First-principles data

According to r²SCAN, TaRh (P2$_1$/m, monoclinic) has a minimum Rh–neighbor distance d$_{min}$ of 2.605 Å.